We ran one-shot HSE06 on r²SCAN+rVV10 orbitals and geometries on a free-standing (101) film of 8 cation layers cut from polar orthorhombic (Pca21) ZrO2 (polar axis c, with 3 HF taken up on each face per 37 Å² cell) (remark: not checked against measurements) and found that its E<sub>rel</sub> of the parent crystal (reference: bulk monoclinic P21/c) is 62.4 meV per cation. When a substrate-free Hf<sub>0.5</sub>Zr<sub>0.5</sub>O<sub>2</sub> film 5 cation layers thick, cut parallel to the (101) plane of the tetragonal P42/nmc crystal (indexed on a 3.6 × 3.6 × 5.2 Å cell, Hf and Zr in alternate planes, with 3 HCl taken up on each face per 45 Å² cell) is calculated with r²SCAN+rVV10 (remark: not checked against measurements), the E<sub>rel</sub> of the parent crystal (reference: bulk monoclinic P21/c) is 94.9 meV per cation. We ran PBEsol on r²SCAN+rVV10 geometries on a c-HfO<sub>2</sub> (111) slab in vacuum (Fm-3m, 5 cation layers) (with 4 H2O taken up on each face per 44 Å² cell) (remark: not checked against measurements) and found that its E<sub>rel</sub> of the parent crystal (reference: bulk monoclinic P21/c) is 203.4 meV per cation.